According to DFT (PBE), ordered Cd₀.₅Hg₀.₅S [P3m1] ((4+4) SL) (remark: doubtful: the gap is so narrow that the bands may be crossed or inverted) has a computed band gap of 0.05 eV.
According to DFT (PBE), Br₃RbSn [Pm-3m] has a computed band gap of 0.55 eV.
At the PBE+D3(BJ) level, an isolated sheet of Bi₂STe₂ (bilayer, parallel stacking, Te over Te) shows a binding energy per unit area between the two layers of 0.237 J m-2.
At the DFT (r2SCAN) level, HfN₂Sc [P4/mmm] ((1+1) SL) shows a volume per atom of 11.4 A^3/atom.
At the DFT (r2SCAN) level, Mg3Zn3SSe5 [Cm] (1 + 1 superlattice) shows a mh* (harmonic average over directions) of 0.499 m_0.
According to PET-OMat-S (machine-learned potential), N₂TaW [P-6m2] has a volume per atom of 10.7 A^3/atom.
At the DFT-LDA level, TaWCN [P3m1] (3 + 3 superlattice) shows a theoretical density of 12.99 g/cm^3, an average nearest-neighbor distance ⟨dNN⟩ of 1.974 Å, an a of 3.104 Å, a cell parameter along the c axis of 17.96 Å, an average bond length from N to its 4 closest atoms of 2.046 Å and an average bond length from C to its 4 closest atoms of 2.034 Å.
At the DFT (PBEsol) level, CoGe₂NiPd₂Si₂ [Pm] ((1+1) SL) shows a DOS within ~0.4 eV of EF of 0.314 states/eV per atom.
According to DFT (PBEsol), CGaNb₂ MAX phase [P6₃/mmc] (remark: doubtful: it includes the strain energy of another functional's geometry) has an E_f of -0.61 eV/atom.
According to DFT (PBE), ordered In₀.₅Ga₀.₅As₀.₂₅Sb₀.₇₅ [Pmm2] has an E_f of -0.15 eV/atom.
At the HSE03 level, an isolated sheet of I₂Pb (bilayer, one layer rotated by 180°, I directly above I) shows an electron affinity χ of 3.64 eV.
According to DFT-LDA, a sheet of Bi2Se2Te (two layers, turned 180°, Se over Se) has an electron affinity χ of 5.06 eV.
According to DFT-LDA, an isolated sheet of Se₂Sn (parallel-stacked bilayer, Se on top of Sn) has a computed band gap of 0.33 eV.
According to DFT-LDA, AsCd₂EuSb [P3m1] ((1+1) SL) has a DOS within ~0.4 eV of EF of 0.551 states/eV per atom, a near-EF spin polarization of 74.89 % and a largest atomic spin magnetic moment of 6.771 μB.
At the hybrid DFT (HSE06) level, an isolated sheet of STeW (bilayer, 180° twist, S on top of W) shows a computed band gap of 0.43 eV.
According to DFT (r2SCAN), C₄HfNb₂Ta [P-6m2] ((1+1) SL) has a DOS within ~0.4 eV of EF of 0.299 states/eV per atom.